| Compound | Space group | Theory | Result |
|---|---|---|---|
| As2Ga3P | P3m1 | DFT (LDA) | E_f -0.3 eV atom⁻¹ |
| Sc3AlN4 | R-3m | DFT (r2SCAN) | computed energy gap 0.6 eV |
| ordered In0.5Al0.5N | R-3m | DFT (PBE) | lowest Γ-point phonon frequency excluding acoustic modes (imaginary reported as negative) 176.5 cm-1; mean high-frequency relative permittivity 7.576 |
| LaPd2Si | R-3m | TPSS | density of states within about 0.2 eV of the Fermi energy 0.529 states/eV per atom; avg. Fermi velocity v_F 5.692 10⁵ m/s |